Simulation summary

The point defect Mn_Sc in LaSc₂In₃ (P4/mmm) (1 of 8 replaced) was studied in PET-OMat-S (machine-learned potential), where its substitutional energy equals 1.30 eV.

Within r²SCAN-L, Au substituting for Pd (12-fold site) in Pd5InGe (P4/mmm) (1 in 20) (remark: doubtful: it includes the strain energy of another functional's geometry) is found to have a substitutional energy of 0.14 eV.

Within DFT (LDA), the point defect Zn_Al (site 1 of 4) in GaAl₂AsSb₂ (P3m1) (1 of 16 replaced) (remark: doubtful: it includes the strain energy of another functional's geometry) is found to have a substitutional energy of 0.83 eV.

The point defect Si_Ga in In₅GaSe₃S₃ (P3m1) (1 of 4 replaced) was studied in MACE-MPA-0 (machine-learned potential) (remark: doubtful: it includes the strain energy of another functional's geometry), where its substitutional energy equals 0.75 eV.

The point defect Ag_Zn in CaZnIn (P31m) (1 of 9 replaced) was studied in DFT (LDA) (remark: doubtful: it includes the strain energy of another functional's geometry), where its substitutional energy equals -0.06 eV.

C substituting for Ge (site 3 of 3) in SnGe5Te6 (Pm) (1 in 10) was studied in SOGGA11 (remark: doubtful: it includes the strain energy of another functional's geometry), where its substitutional energy equals 4.36 eV.

The point defect S_O in Al₂CO (I4̄2d) (1 of 8 replaced) was studied in DFT (LDA) (remark: doubtful: it includes the strain energy of another functional's geometry), where its substitutional energy equals 4.38 eV.

Within vdW-DF-cx, the point defect Ni_Cu in AuCu₂InSn₄ (P3̄m1) (1 of 8 replaced) (remark: doubtful: it includes the strain energy of another functional's geometry) is found to have a substitutional energy of -0.48 eV.